Simulation summary

1. orthorhombic Pb4SSeTe2 (space group Pmm2): PBE harmonic mean of the directional hole effective masses 0.119 mₑ
2. trigonal Zn4CdMgO6 (space group P3): PBEsol harmonic mean of the directional hole effective masses 0.484 mₑ, isotropic shear modulus μ (Hill approximation) 35.69 GPa, Young's modulus (Voigt–Reuss–Hill average) 98.25 GPa, maximum zone-centre vibrational frequency of the computational cell 563.6 cm-1, mixing energy relative to MgZn2O3 and CdZn2O3 in the P31m structure -6.289 meV per atom
3. Ga2Al3P4As (space group R3m): PBE harmonic mean of the directional hole effective masses 0.241 mₑ, isotropic shear modulus μ (Hill approximation) 46.85 GPa, Young's modulus (Voigt–Reuss–Hill average) 116.9 GPa, elastic tensor component C11 148.5 GPa, elastic tensor component C12 46.49 GPa
4. tetragonal boron thiophosphate (space group I-4): PBEsol harmonic mean of the directional hole effective masses 0.540 mₑ, isotropic shear modulus μ (Hill approximation) 28.38 GPa, Young's modulus (Voigt–Reuss–Hill average) 68.60 GPa, elastic tensor component C11 78.58 GPa, elastic tensor component C12 -2.59 GPa, elastic tensor component C13 36.28 GPa
5. CsK2RbI2Br2 (space group I-4m2): PBEsol+D3(BJ) (remark: doubtful) harmonic mean of the directional hole effective masses 0.856 mₑ
6. monoclinic Zn3Cd3Se3Te2S (space group Cm): PBE harmonic mean of the directional hole effective masses 0.228 mₑ
7. monoclinic Bi3SbTe6 (space group Cm): r²SCAN+D4 harmonic mean of the directional hole effective masses 0.050 mₑ
8. monoclinic SnHf2S3Se3 (space group Cm): PBE (remark: doubtful: the gap is so narrow that the bands may be inverted) harmonic mean of the directional hole effective masses 0.446 mₑ
9. WMo3O12 (space group Cm), sheet, 2 layers: LDA harmonic mean of the directional hole effective masses 1.153 mₑ
10. monoclinic Ga3In3Se2Te4 (space group Cm): LDA harmonic mean of the directional hole effective masses 0.323 mₑ
11. Be3ZnS2Te2 (space group R3m): PBE harmonic mean of the directional hole effective masses 0.352 mₑ, isotropic shear modulus μ (Hill approximation) 41.02 GPa, Young's modulus (Voigt–Reuss–Hill average) 101.8 GPa, elastic tensor component C11 124.1 GPa, elastic tensor component C12 39.16 GPa
12. GaAl2P2As (space group Imm2): PBEsol harmonic mean of the directional hole effective masses 0.266 mₑ